DFT results

With LDA, we obtain for Cl substituting for O (4-fold site) in CaIrO3 in Cmcm (1 in 18) a density of states within about 0.4 eV of the Fermi level of 0.529 states/eV per atom.
Calculations on FLa₄P₃ in Cmmm, orthorhombic with r2SCAN yield a density of states within about 0.4 eV of the Fermi level of 0.404 states/eV per atom.
Calculations on P_O in cupric oxide in P4₂/mmc, tetragonal (dopant: P, 12.5%) with HISS yield a density of states within about 0.4 eV of the Fermi level of 0.346 states/eV per atom.
Calculations on neutral Hᵢ in S₈Sn₂TiW in C2/m, monoclinic (periodic cell with 24 atoms) with r2SCAN+SOC yield a density of states within about 0.4 eV of the Fermi level of 0.351 states/eV per atom.
Calculations on Al₂InLa₉ in P4/mmm, tetragonal with PBEsol yield a density of states within about 0.4 eV of the Fermi level of 1.179 states/eV per atom.
Calculations on neutral Ge_Pt (site 2 of 5) in GeMg₃Pt₁₂ in P4/mmm, tetragonal (periodic cell with 32 atoms) with HISS yield a density of states within about 0.4 eV of the Fermi level of 0.445 states/eV per atom.
Calculations on Ga_Si in C₄Ge₃Si in Pm, monoclinic (on 1 of 4 sublattice sites) with r2SCAN+D3(BJ) yield a density of states within about 0.4 eV of the Fermi level of 0.227 states/eV per atom.
Calculations on W_Bi in Bi₃SSc₅ in P6₃/mcm, hexagonal (dopant: W, 16.7%) with rMS-RPBEl yield a density of states within about 0.4 eV of the Fermi level of 0.612 states/eV per atom.
With HSEsol, we obtain for Te_Se in CuSc₂Se in P2₁/m, monoclinic (on 1 of 8 sublattice sites) a density of states within about 0.4 eV of the Fermi level of 0.485 states/eV per atom.
Calculations on Mg substituting for Mo in MoB in C2/c (1 in 14) with HSE06 yield a density of states within about 0.4 eV of the Fermi level of 0.322 states/eV per atom.
Calculations on Se₅SnTe₅Zr₄ in P3m1, trigonal with rVV10 yield a density of states within about 0.4 eV of the Fermi level of 0.320 states/eV per atom.
Calculations on Re_Al in A15 AlV₃ (dopant: Re, 25%) with HISS+SOC yield a density of states within about 0.4 eV of the Fermi level of 0.789 states/eV per atom.
Calculations on Li₇Na in Im3̄m, cubic with r2SCAN yield a density of states within about 0.4 eV of the Fermi level of 0.423 states/eV per atom and an energy of mixing from Na and Li in the Im-3m structure of 24.61 meV/atom.
Calculations on GeMoSi in Cmmm, orthorhombic with r2SCAN yield a density of states within about 0.4 eV of the Fermi level of 0.140 states/eV per atom.
With r2SCAN, we obtain for Pt_Au in Au₂Nb in P6/mmm, hexagonal (dopant: Pt, 5.56%) a density of states within about 0.4 eV of the Fermi level of 0.321 states/eV per atom.
With optB86b-vdW, we obtain for N substituting for O (next to 2 Cu and 2 Mg) in MgCu2O4 in Imma (12.5% N) (remark: doubtful: the run may have ended in a false, metastable or unconverged electronic or spin state) a density of states within about 0.4 eV of the Fermi level of 0.779 states/eV per atom, a net spin moment of the cell of 0.000 μB and a largest spin moment on one atom of 0.000 μB.